Simulation summary

MgNiO2 in I4/mmm | HSE06 | cell volume per atom 9.2 Å^3/atom
HfNbO4 in #2 | SCAN | cell volume per atom 11.2 Å^3/atom
Ce8ON7 in Fm-3m, no spin | r2SCAN | cell volume per atom 15.9 Å^3/atom
PdPtGe in #119 | r2SCAN | cell volume per atom 16.5 Å^3/atom
GdY17Ga6O36 in #8 | PBE0 | cell volume per atom 13.2 Å^3/atom
κ-Co3AlC in #221 | r2SCAN | cell volume per atom 10.3 Å^3/atom
BaSiS3 in #62 | r2SCAN | cell volume per atom 24.7 Å^3/atom
Ca2VSbO6 in #36 | r2SCAN | cell volume per atom 14.8 Å^3/atom
Ba2Sr2HfZr3O12 in #6 | r2SCAN | cell volume per atom 14.3 Å^3/atom
Ba4PdPt3Si4 in #187 | r2SCAN | cell volume per atom 25.7 Å^3/atom
Cu6Cd6Al5SnS18 in #6, spin polarization neglected | r2SCANh | cell volume per atom 20.9 Å^3/atom
Na3CuF6 in #148 | r2SCAN+U | cell volume per atom 12.3 Å^3/atom
zinc nitride in #62 | r2SCAN | cell volume per atom 10.9 Å^3/atom
Sc2Be15Si2 in #166 | r2SCAN | cell volume per atom 9.9 Å^3/atom
BiScO4 in #88 | r2SCAN | cell volume per atom 16.3 Å^3/atom
Mg3MnNi5 in #164 | r2SCAN | cell volume per atom 13.4 Å^3/atom
wurtzite beryllium sulfide in #186 | r2SCAN+rVV10 | cell volume per atom 14.4 Å^3/atom
Mn4Fe(OH)10F9·2H2O in #1 | r2SCAN+rVV10 | cell volume per atom 9.7 Å^3/atom
Li4Zn3S5 in #115 | r2SCAN | cell volume per atom 17.3 Å^3/atom
LaCo4B in #191 | r2SCAN | cell volume per atom 13.0 Å^3/atom
KCr20S32 in #10 | r2SCAN | cell volume per atom 19.4 Å^3/atom
TiAl2Ge in #119 | r2SCAN | cell volume per atom 15.3 Å^3/atom
Hf8Tl2Al2N5 in #164 | r2SCAN | cell volume per atom 15.7 Å^3/atom
IrPtGe2 in #11 | r2SCAN | cell volume per atom 16.0 Å^3/atom